We ran ωB97X-D3(BJ) on the reactant complex of the gas-phase protolysis TiBr4 + CH3CH(CH3)OH → Ti(CH3CH(CH3)O)Br3 + HBr (singlet) and found that its r(H–Br) for the bond made in the reaction is 2.61 Å and its H-Br Mayer bond order (bond formed by the reaction) is 0.03. When the transition state of the gas-phase reaction MoO2Br2 + Si(OOH)(OSiH3)3 → MoO2(OOSi(OSiH3)3)Br + HBr (singlet path; second reactant: a molecular model of a hydroperoxide; surface modeled: silica) is calculated with ωB97X-D3(BJ) (remark: another of the model's groups binds in the highest saddle, which may lie too low), the distance between the H and Br atoms of the bond being made is 1.62 Å and the Mayer bond index for the forming H-Br bond is 0.60. When the MoO₂Br₂ + N₂H₄ → MoO₂(NH₂NH)Br + HBr protolysis transition state in the gas phase (spin multiplicity 1, reaction step 1/2) is calculated with ωB97X-D3(BJ), the r(H–Br) for the bond made in the reaction is 2.07 Å and the H-Br Mayer bond order (bond formed by the reaction) is 0.29. When the prereaction complex for gas-phase formation of Sc(NH₂NH)Br₂ and HBr from ScBr₃ and N₂H₄ by protonolysis (singlet spin state) is calculated with ωB97X-D3(BJ), the r(H–Br) for the bond made in the reaction is 3.14 Å and the H-Br Mayer bond order (bond formed by the reaction) is 0.00. When the reactant complex of the gas-phase silylation ScBr3 + SiH2Cl2 → Sc(SiHCl2)Br2 + HBr (singlet) is calculated with ωB97X-D3(BJ), the r(H–Br) for the bond made in the reaction is 3.18 Å and the H-Br Mayer bond order (bond formed by the reaction) is 0.00. We ran ωB97X-D3(BJ) on the first-order saddle point along the gas-phase silylation pathway from TiBr₄ + SiH₄ to Ti(SiH₃)Br₃ + HBr (singlet PES) and found that its distance between the H and Br atoms of the bond being made is 1.51 Å and its Mayer bond index for the forming H-Br bond is 0.67. We ran ωB97X-D3(BJ) on the transition state of the gas-phase silylation TiBr4 + SiHCl3 → Ti(SiCl3)Br3 + HBr (singlet path) and found that its distance between the H and Br atoms of the bond being made is 1.50 Å and its Mayer bond index for the forming H-Br bond is 0.67. We ran ωB97X-D3(BJ) on the transition state of the gas-phase protolysis MoO2Br2 + (CH3)3CNH2 → MoO2((CH3)3CNH)Br + HBr (singlet path) and found that its distance between the H and Br atoms of the bond being made is 1.62 Å and its Mayer bond index for the forming H-Br bond is 0.69. When the first-order saddle point along the gas-phase silylation pathway from SiBr₄ + SiH₄ to SiH₃SiBr₃ + HBr (singlet PES) is calculated with ωB97X-D3(BJ), the distance between the H and Br atoms of the bond being made is 1.86 Å and the Mayer bond index for the forming H-Br bond is 0.27. We ran ωB97X-D3(BJ) on the prereaction complex for gas-phase formation of Ti(OOH)Br₃ and HBr from TiBr₄ and H₂O₂ by protonolysis (singlet spin state) and found that its r(H–Br) for the bond made in the reaction is 2.41 Å and its H-Br Mayer bond order (bond formed by the reaction) is 0.07. When the gas-phase silylation reaction MoO₂Br₂ + SiH₄ → MoO₂(SiH₃)Br + HBr is calculated with ωB97X-D3(BJ), the r(H–Br) for the bond formed in the second product is 1.42 Å and the Mayer bond order (MBO) of the newly formed H–Br bond in the second product is 0.99. When the transition-state structure for vapor-phase formation of MoO₂(OC₆H₅)Br and HBr from MoO₂Br₂ and C₆H₅OH (singlet path; second reactant: a molecular model of a phenolic hydroxyl; surface modeled: an oxidised carbon mask, or a resist) is calculated with ωB97X-D3(BJ), the distance between the H and Br atoms of the bond being made is 1.59 Å and the Mayer bond index for the forming H-Br bond is 0.65.